Calculated properties

A (301) slab of Pt2Si in I4/mmm, no. 139 (outer planes as cut: Pt/Si/Pt/Pt at depths of 0.0/0.3/0.6/1.3 Å, axes: 4.0 × 4.0 × 6.0 Å) was studied in RPBE//rev-vdW-DF2 (remark: not checked against measurements), where its surface energy γ equals 1.24 J/m2.
a vacuum-separated ZrO2 (011) slab containing 8 cation layers and constructed from the monoclinic structure (space group P21/c) (with 1 HF taken up on each face per 38 Å² cell) was studied in PBEsol on r2SCAN+rVV10 geometries (remark: not checked against measurements), where its surface energy γ (mean of both faces, relative to the crystal and free HF at 0 K) equals 0.40 J/m2, its energy with respect to the bulk monoclinic (P21/c) phase and isolated HF at 0 K equals 117.5 meV per cation and its mean HF uptake energy per molecule, relative to the adsorbate-free film (negative if downhill) equals -2.589 eV.